DFT results

clean (1̄11) facet of m-ZrO₂, reaction Zr(CF3COO)3* + CF3COOH(g) → Zr(CF3COO)4* + H* (on O) at a top Zr atom (originally bonded to 6 O), 1.33 nm² surface cell by rev-vdW-DF2//r²SCAN+rVV10 (remark: not checked against measurements; a state may be metastable) -> reaction energy of the ligand's uptake -0.91 eV